AlCl2F adsorbed on Al-terminated D023-ZrAl3(110) / rev-vdW-DF2 / shortest bond from adsorbate Al to surface Al 2.77 Å / shortest bond from adsorbate Al to surface Zr 2.80 Å / shortest bond from adsorbate Cl to surface Al 2.56 Å / shortest bond from adsorbate F to surface Al 1.89 Å / longest Al-Cl bond length within the adsorbate 2.26 Å / Al-F bond length within the adsorbate 1.84 Å
Al(CH₃)₂Cl on PF₃-covered, Al-terminated RuAl(100) (PF₃ coverage 1.9 nm⁻²), surface cell area 1.07 nm² / rev-vdW-DF2 (remark: an adsorbed state may be short-lived) / shortest bond from adsorbate Al to surface Al 2.62 Å / shortest bond from adsorbate Al to surface Ru 2.62 Å / shortest bond from adsorbate C to surface Al 2.20 Å / shortest bond from adsorbate Cl to surface Al 2.33 Å / longest Al-C bond length within the adsorbate 2.15 Å / Al-Cl bond length within the adsorbate 2.37 Å
Al(CH3)2 adsorbed on Al-terminated γ-TiAl(110) precovered with 10.2 CH3 per nm², surface cell area 1.37 nm² / rev-vdW-DF2 (remark: the surface itself rearranges; a bond is so stretched that an adsorbate may be little more than its pieces; the layer rearranges into a higher form than its reference, and a lower one may exist; an adsorbed state may be short-lived; the layer has a lower arrangement that the search missed; may include a further rebuilding of the surface) / shortest bond from adsorbate Al to surface Al 2.52 Å / shortest bond from adsorbate Al to surface Ti 2.76 Å / shortest bond from adsorbate C to surface Al 2.08 Å / C-H bond length within the adsorbate 1.10 Å / Al-C bond length within the adsorbate 2.00 Å